DFT results

Calculations on one impact of a neutral 5 eV F atom on a-SiO2 (free OH areal density 1.4 nm⁻²) (incident along the normal, aimed at a point 0.1 Å from the highest Si atom, on a line that passes 1.28 Å from O at the top and 1.96 Å from H 0.1 Å above the top, slab at 0 K) with RPBE on r2SCAN geometries (remark: not checked against measurements; one trajectory, not a mean; a learned potential made the glass) yield a ΔE_final of the relaxed F-holding slab and everything that left it, at rest, relative to the untouched slab plus free F of -1.10 eV.
Calculations on one impact of a neutral 25 eV Ar atom on Si(111) bearing one H on each top Si atom, 5.2 per nm² of these then exchanged for F (incident along the normal, aimed at a point 0.1 Å from the highest Si atom, on a line that passes 0.10 Å from H 1.5 Å above the top and 0.10 Å from Si at the top, slab at 0 K) with r2SCAN+rVV10 on r2SCAN geometries (remark: not checked against measurements; one trajectory, not a mean) yield a permanent energy change of the relaxed substrate and any sputtered or scattered species at rest, referenced to the unbombarded substrate and free projectile of 9.08 eV.